{"compound": "Zr2SiAsPo2", "space_group": "P-4m2, no. 115", "method": "r2SCAN+rVV10", "V/N [Å³ per atom]": 24.6}